Calculated properties

| Formula | Case | Functional | Remark | Result |
|---|---|---|---|---|
| reaction [Ag(NO₃)(H₂O)₃] ⇌ [Ag(NO₃)(OH)]⁻ + 2 H₂O + H⁺ in aqueous solution | ligand, in any protonation state: nitrate | DLPNO-CCSD(T)/CBS//B3LYP-D4 plus ωB97M-V/SMD solvation with no outer waters and a literature proton hydration energy | the same calculation in ωB97M-V/SMD missed its lab check; the method's mean absolute error on like measurements is 4.4 log units | pKa at 25 °C 8.9 |
| the aqueous equilibrium [Au(NO3)(H2O)] ⇌ [Au(NO3)(OH)]⁻ + H⁺ | ligand, in any protonation state: nitrate | ωB97M-V/C-PCM//B3LYP-D4 with no outer waters and a literature proton hydration energy | the same calculation in ωB97M-V/SMD missed its lab check | pKa at 25 °C 2.3 |
| equilibrium [Hg(C₂H₅NO₂)(OH)]⁺ + H₂O ⇌ [Hg(C₂H₄NO₂)(OH)(H₂O)] + H⁺ in aqueous solution | ligand, in any protonation state: glycinate | ωB97M-V/C-PCM//B3LYP-D4 with no outer waters and a literature proton hydration energy | the same calculation in ωB97M-V/SMD missed its lab check | pKa at 25 °C -1.0 |
| the aqueous equilibrium [Ni(NH2OH)(H2O)5]²⁺ ⇌ [Ni(NH2OH)(OH)(H2O)4]⁺ + H⁺ | ligand, in any protonation state: hydroxylamine | r2SCAN-D4/SMD//B3LYP-D4 with 12 explicit outer waters | the same calculation in ωB97M-V/SMD missed its lab check; the method's mean absolute error on like measurements is 2.6 log units | pKa at 25 °C 3.8 |
| reaction [Au(C₆H₅N₃)(H₂O)]⁺(aq) ⇌ [Au(C₆H₄N₃)(H₂O)](aq) + H⁺(aq) | ligand, in any protonation state: benzotriazole | LC-ωPBE-D3(BJ)/SMD//B3LYP-D4 with no outer waters and a literature proton hydration energy | the same calculation in ωB97M-V/SMD missed its lab check; the method's mean absolute error on like measurements is 4.1 log units | pKa at 25 °C 5.8 |
| ionization equilibrium [Ge(C₂H₄NO₂)₂(OH)₂] + H₂O ⇌ H⁺ + [Ge(C₂H₄NO₂)₂(OH)₃]⁻ in water | ligand, in any protonation state: glycinate | ωB97M-V/SMD//B3LYP-D4 with 12 explicit outer waters | this method missed its lab check; the method's mean absolute error on like measurements is 1.6 log units | pKa at 25 °C 10.4; standard Gibbs energy of reaction at 25 °C 59.2 kJ/mol |
| the aqueous equilibrium [Sr(C2H6O7P2)(H2O)5] + 2 H2O ⇌ [Sr(C2H5O7P2)(H2O)7]⁻ + H⁺ | ligand, in any protonation state: 1-hydroxyethane-1,1-diphosphonate | LC-ωPBE-D3(BJ)/SMD//B3LYP-D4 with no outer waters and a literature proton hydration energy | the same calculation in ωB97M-V/SMD missed its lab check; the method's mean absolute error on like measurements is 4.1 log units | pKa at 25 °C 13.6 |
| reaction [Bi(C₂H₃O₂)(H₂O)₆]²⁺ ⇌ [Bi(C₂H₃O₂)(OH)(H₂O)₄]⁺ + H₂O + H⁺ in aqueous solution | ligand, in any protonation state: acetate | PBE0-D3(BJ)/SMD//B3LYP-D4 with no outer waters and a literature proton hydration energy | the same calculation in ωB97M-V/SMD missed its lab check; the method's mean absolute error on like measurements is 4.1 log units | pKa at 25 °C 1.0 |
| aqueous-phase deprotonation [Cr(NH₂OH)(H₂O)₅]³⁺ → [Cr(NH₂OH)(OH)(H₂O)₄]²⁺ + H⁺ | ligand, in any protonation state: hydroxylamine | r2SCAN-D4/SMD//B3LYP-D4 with 12 explicit outer waters | the same calculation in ωB97M-V/SMD missed its lab check; the method's mean absolute error on like measurements is 2.6 log units | pKa at 25 °C -0.6 |
| the aqueous equilibrium [Ru(C3H2O4)(H2O)4] + H2O ⇌ [Ru(C3H2O4)(OH)(H2O)4]⁻ + H⁺ | ligand, in any protonation state: malonate | PBE0-D3(BJ)/SMD//B3LYP-D4 with 12 explicit outer waters | the same calculation in ωB97M-V/SMD missed its lab check; the method's mean absolute error on like measurements is 2.2 log units | pKa at 25 °C 12.0 |
| aqueous reaction [Pb(C₆H₅O₇)(H₂O)₂]⁻ → [Pb(C₆H₄O₇)(H₂O)]²⁻ + H₂O + H⁺ | ligand, in any protonation state: citrate | ωB97M-V/SMD//B3LYP-D4 with 12 explicit outer waters | this method missed its lab check; the method's mean absolute error on like measurements is 1.6 log units | pKa at 25 °C 7.0; standard Gibbs energy of reaction at 25 °C 40.2 kJ/mol |
| the aqueous equilibrium [Al(C2H4NO2)(H2O)4]²⁺ ⇌ [Al(C2H4NO2)(OH)(H2O)3]⁺ + H⁺ | ligand, in any protonation state: glycinate | r2SCAN-D4/SMD//B3LYP-D4 with 12 explicit outer waters | the same calculation in ωB97M-V/SMD missed its lab check; the method's mean absolute error on like measurements is 2.6 log units | pKa at 25 °C 2.3 |